Calculated properties

rhombohedral Lu$_2$Mn$_3$Co$_4$ [R$\bar{3}$m, #166]; GGA-PBE; lattice parameter along the a axis 4.890 Å; cell length c 36.41 Å
PdAuAgPb [R-3m], at 5 GPa; GGA-PBE; lattice parameter along the a axis 4.715 Å; cell length c 23.16 Å; crystallographic density D$_x$ 13.82 g/cc; ⟨d$_{NN}$⟩ 2.873 Å
tetragonal La$_2$CoFeO$_6$ [P4/mmm, #123]; GGA-PBE; lattice parameter along the a axis 3.872 Å; cell length c 7.641 Å; crystallographic density D$_x$ 7.081 g/cc; ⟨d$_{NN}$⟩ 2.073 Å
monoclinic Zn$_2$SiGeN$_4$ [Pc, #7]; GGA-PBEsol; lattice parameter along the a axis 5.110 Å; cell length b 5.342 Å; cell length c 8.121 Å; crystallographic density D$_x$ 5.532 g/cc; ⟨d$_{NN}$⟩ 1.832 Å; conventional unit cell angle β 128.9 degrees
monoclinic Ta$_2$TiVC$_4$ [C2/m, #12], -2% strain applied along the [010] axis; GGA-PBEsol; lattice parameter along the a axis 10.18 Å; cell length b 3.013 Å; cell length c 5.345 Å; crystallographic density D$_x$ 10.48 g/cc; ⟨d$_{NN}$⟩ 2.137 Å; minimum first-shell distance around V 2.111 Å
orthorhombic Al$_3$B$_5$N$_8$ [Pmm2, #25]; rev-vdW-DF2; lattice parameter along the a axis 5.447 Å; cell length b 6.535 Å; cell length c 4.824 Å; crystallographic density D$_x$ 2.389 g/cc; ⟨d$_{NN}$⟩ 1.515 Å
tetragonal FeSe [P4/nmm, #129], +1.5% strain applied along the [110] axis; rev-vdW-DF2 (remark: doubtful); lattice parameter along the a axis 3.670 Å; cell length c 5.425 Å; crystallographic density D$_x$ 6.127 g/cc; ⟨d$_{NN}$⟩ 2.301 Å; minimum first-shell distance around Se 2.301 Å; longest Se bond length in the first coordination shell 2.301 Å; vs expt.: unstrained FeSe (P4/nmm): density 6.7 g/cm³ (300 K); unstrained FeSe (PH4I type (B10), P4/nmm): a = 3.77, c = 5.52 Å (43.8 at% Se)
orthorhombic InCl [Cmcm, #63]; GGA-PBEsol; lattice parameter along the a axis 4.245 Å; cell length b 11.89 Å; cell length c 4.366 Å; crystallographic density D$_x$ 4.529 g/cc; ⟨d$_{NN}$⟩ 2.828 Å; minimum first-shell distance around In 2.828 Å; vs expt.: density 4.18 g/cm³ (red form)
cubic BaTiO$_3$ [Pm$\bar{3}$m, #221], 4.5 GPa; GGA-PBE; lattice parameter along the a axis 3.986 Å; crystallographic density D$_x$ 6.116 g/cc; ⟨d$_{NN}$⟩ 2.158 Å; minimum first-shell distance around Ba 2.818 Å; longest Ba bond length in the first coordination shell 2.818 Å; volume strain ε$_V$ -2.564 %; vs expt.: BaTiO3 (E2_1 (perovskite type), Pm-3m) at ambient pressure: a = 3.98 Å; BaTiO3 (cubic, Pm-3m) at ambient pressure: density 6.017 g/cm³ (above 393 K)
orthorhombic ScTaGa$_2$As$_2$ [F222, #22]; GGA-PBEsol; lattice parameter along the a axis 5.085 Å; cell length b 8.753 Å; cell length c 8.966 Å; crystallographic density D$_x$ 8.574 g/cc; ⟨d$_{NN}$⟩ 2.670 Å; minimum first-shell distance around Ta 2.697 Å
monoclinic Mg$_2$CdZn$_3$O$_6$ [Cm, #8]; GGA-PBEsol; lattice parameter along the a axis 17.11 Å; cell length b 3.273 Å; cell length c 5.668 Å; crystallographic density D$_x$ 5.024 g/cc; ⟨d$_{NN}$⟩ 1.979 Å; conventional unit cell angle β 109.3 degrees
tetragonal Sr$_2$TiSnO$_6$ [P4/mmm, #123], 2.5 GPa; GGA-PBEsol; lattice parameter along the a axis 5.596 Å; cell length c 3.974 Å; crystallographic density D$_x$ 5.841 g/cc; ⟨d$_{NN}$⟩ 2.120 Å; minimum first-shell distance around O 1.928 Å; longest O bond length in the first coordination shell 2.029 Å